[SevenNet-0 (machine-learned potential)] Hf6C5O in C2/m: G_Hill = 132.7 GPa, Young's modulus E in the Hill approximation = 336.1 GPa, Poisson's ratio from the Hill-averaged bulk and shear moduli = 0.266, isotropic aggregate VP = 5.713 km/s, transverse acoustic velocity vT in polycrystalline form = 3.226 km/s, Debye temperature (elastic) = 461.0 K
[DFT-LDA] HfTiNi4 in F-43m: density of states N(E) averaged over approximately EF ± 0.4 eV = 1.188 states/eV per atom
[BLYP] (101) CoGe2 surface in I4/mcm, 3.8 Å film (remark: doubtful: it includes the strain energy of another functional's geometry): surface energy = 0.43 J/m2
[HSE06 hybrid DFT] (010) MgCd3Te4 surface in Cm, 9.2 Å film: conduction band minimum below the vacuum level = 3.40 eV
[r2SCAN meta-GGA] CoIn2Cu2 in Fmmm: density of states N(E) averaged over approximately EF ± 0.4 eV = 0.405 states/eV per atom, spin polarisation in the vicinity of the Fermi level = -15.86 %, maximum atom-resolved spin moment = 1.858 μ_B
[PET-MAD-S 1.6 (machine-learned potential)] AuInBi in R-3m: mean atomic volume = 25.9 Å3/atom
[PET-OMAD-S (machine-learned potential)] Sc4Ir2PdZn in R-3m, silver incorporated on the zinc sublattice, 1 in 4: substitution energy E_sub = 0.28 eV
[BEEF-vdW] Nb3WMo2 in Cmmm, neutral antisite niobium on the molybdenum sublattice, 24-atom cell: density of states N(E) averaged over approximately EF ± 0.4 eV = 0.771 states/eV per atom
[DFT (PBEsol)] (11-20) BaAgZn2 surface in R3m, 6.7 Å film: surface energy = 0.69 J/m2
[r2SCAN meta-GGA] (100) Ti2IrO5 surface in C2/m, 9.6 Å film (remark: doubtful): spin polarisation in the vicinity of the Fermi level = 27.17 %
[r2SCAN meta-GGA] Ir2Rh9Co in P4/mmm, neutral antisite iridium on the cobalt sublattice, 48-atom cell (remark: not the ground state): density of states N(E) averaged over approximately EF ± 0.4 eV = 1.160 states/eV per atom, spin polarisation in the vicinity of the Fermi level = -0.17 %, cell spin magnetic moment = 8.541 μ_B, maximum atom-resolved spin moment = 2.227 μ_B
[N12] TeSe2, P substituting for Se in a sheet, 1 in 24: theoretical max. energy gap near EF = 1.425 eV, theoretical ε(lowest unoccupied) − ε(highest occupied) = 0.000 eV
[HSE06 hybrid DFT] Zr4GaSi in I422, neutral Zr interstitial, 24-atom cell: density of states N(E) averaged over approximately EF ± 0.4 eV = 0.485 states/eV per atom
[AM05] HfTaN2 in P-3m1, tin incorporated on the hafnium sublattice, 1 in 9 (remark: doubtful: it includes the strain energy of another functional's geometry): substitution energy E_sub = 4.33 eV
[r2SCAN meta-GGA] In5Ga2As2Sb5 in Cm, Mg substituting for In (site 3 of 5), 1 in 15: substitution energy E_sub = 0.15 eV
[DFT (PBEsol)] TiPdZn2 in F-43m: lowest zone-centre optic mode frequency (negative when imaginary) = 132.9 cm-1
[HSE06 hybrid DFT] In4GeS3 in Pmmn, Sn substituting for Ge, 1 in 4: density of states N(E) averaged over approximately EF ± 0.4 eV = 0.205 states/eV per atom
[r2SCAN+SOC] (101) Hf2PdCu2 surface in P4/mbm, 12.3 Å film: density of states N(E) averaged over approximately EF ± 0.2 eV = 0.768 states/eV per atom
[DFT-LDA] Ag2Zn2AlGaTe6 in P1 (remark: doubtful: it includes the strain energy of another functional's geometry): excess enthalpy over a mechanical mixture of Cm AgZnGaTe3 and Cm AgZnAlTe3 = 0.786 meV atom⁻¹
[TASK] W2SeTe3 in P21/m: CBM effective mass = 0.58 m_e
[BEEF-vdW] (100) LaPtAlSi2 surface in I4mm, 10.9 Å film: electron work function = 4.01 eV
[DFT (PBEsol)] (10-10) Cs2SrMnBr6 surface in P-3m1, 6.7 Å film: valence band maximum below the vacuum level = 4.74 eV
[r2SCAN meta-GGA] PtPdCuSn in I-4m2, silver incorporated on the platinum sublattice, 1 in 8: density of states N(E) averaged over approximately EF ± 0.4 eV = 0.385 states/eV per atom
[r2SCAN meta-GGA] Sn3Ge5SeTe7 in P1, gallium incorporated on the germanium sublattice (site 5 of 5), 1 in 10: substitution energy E_sub = -0.29 eV